1. bare (111) face of Cu, one impact of a neutral 35 eV Ar atom, incident along the normal, on a line that passes 0.71 Å from Cu at the top and 1.90 Å from Cu at the top, slab at 0 K, at the moment of the greatest force on the projectile: r2SCAN (remark: not checked against measurements; one trajectory, not a mean) E_pot − E_pot(slab at rest, projectile at ∞) 18.34 eV
2. NH2 adsorbed on bare amorphous InGaZnO4, coverage 0.86 per nm², intact: HSE06-D3//r²SCAN+rVV10 (remark: not checked against measurements; the gap nearly closes, so it's sensitive to the cell and method; one small patch, and a learned potential made the glass) adsorption energy, defined as E(adsorbate/surface) − E(surface) − E(free adsorbate) -1.03 eV